Simulation summary

Si5GeN8 (space group Pm), neutral Ge interstitial, 28-atom cell, from the pure elements; r²SCAN (remark: doubtful: it includes the strain energy of another functional's geometry); E_f: 6.05 eV
monoclinic CoFe (space group P2_1/m, No. 11), neutral antisite Fe on the Co sublattice, 32-atom cell, Fe-rich; PBEsol; E_f: -0.09 eV